Calculated properties

Al2GaN2P (P3m1), (11-20) surface plane, thickness t = 5.0 Å | HISS | computed band gap 2.15 eV
Mg3PtSi2Y3 (P-62m), (10-10) surface plane, thickness t = 18.6 Å | SCAN+rVV10 | computed band gap 0.00 eV
MgZn2N2 (P-3m1), (10-11) surface, 10.2 Å film | optPBE-vdW | computed band gap 0.24 eV
AuBaBi2Pt, thin (100)-oriented layer, ca. 10 Å thick, in the ordered crystal's own setting, outermost Bi sites occupied by Sb | HSE12 | computed band gap 0.00 eV
InNOZn (Pca21), (100) surface plane, thickness t = 14.7 Å | HISS | computed band gap 2.02 eV
Co2NiSi5V (P3m1) | vdW-DF-C09 | computed band gap 0.00 eV
chalcopyrite AsGa2Sb | HSE | computed band gap 0.95 eV [experimental value: GaAs0.5Sb0.5 (alloy, F-43m): band gap = 0.81 eV]
CoNb (P63/mmc), (10-10) surface plane, thickness t = 8.6 Å | HSE | computed band gap 0.00 eV
Cs2KAu3C6 (C2/m) | GAM | computed band gap 2.14 eV
Al2Au5Zn2 (C2/m), (001) surface plane, thickness t = 15.5 Å | HSE12s | computed band gap 0.00 eV
AsCoNi (P-62m), (10-10) surface plane, thickness t = 5.2 Å | HSE | computed band gap 0.00 eV
AsIn5Sb4 (I-4), (100) surface plane, thickness t = 15.2 Å | GGA-PBEsol | computed band gap 0.59 eV
MgPd2Y (P4/mmm), (110) surface plane, thickness t = 4.8 Å | HSE | computed band gap 0.00 eV
Sc5SiTe4 (I4/m), (100) surface plane, thickness t = 18.2 Å | HSE | computed band gap 0.00 eV
MnTiV2 (Immm) | HSE | computed band gap 0.00 eV
PdTl2Cl6 (Fm-3m), (111) surface, 11.2 Å film | HSE | computed band gap 2.47 eV